## P-3m1 Pr2O2Se(0001) on R3m MoS2(0001)
r2SCAN+rVV10 results
W_sep: 0.43 J m-2
shortest interatomic distance across the interface: 2.92 Å
interface dipole (ID): -0.28 eV